Simulation summary

According to r2SCAN+U, the potassium manganese vanadium oxide KMnVO4 (Pc) has a calculated E_g of 3.04 eV. At the DFT-r2SCAN level, Cu3ZnO4(AsO4) (R3m) shows a mean atomic volume of 10.4 Å^3/atom. According to r2SCAN+rVV10 with independent particles and HSE06's gap, Zr2Br3Cl (Pm) (gap: HSE06, wavelength: 589, thickness: 500) has a polarization-dependent absorption edge shift of 0.99 eV, an absorption coefficient at 589 nm of 17.21 per μm, a theoretical maximum solar cell efficiency for a film 500 nm thick of 12.8 % and an independent-particle electronic dielectric constant of 9.54. According to DFT-r2SCAN, TiFe4Al8 (I4/mmm) has a magnetization M of 0.45 μ_B/atom. At the DFT-PBE level, the thallium titanium chloride Tl2TiCl6 (Fm-3m) shows a magnetization M of 0.00 μ_B/atom. According to DFT-r2SCAN, the lithium iron nitride Li2FeN2 (Ibam) (no spin) has a density ρ of 3.39 g cm⁻³, an atomization energy per atom of 3.81 eV atom⁻¹ and a total DOS at the Fermi energy of 0.615 per eV per atom. At the DFT-HSE06 level, NeHg2Cl4 (I-4) shows a calculated E_g of 3.03 eV. At the DFT (LDA) level, the lanthanum ruthenium boride LaRu3B2 (P6/mmm) (compare: mixture) shows a calculated E_g (LDA) of 0.00 eV.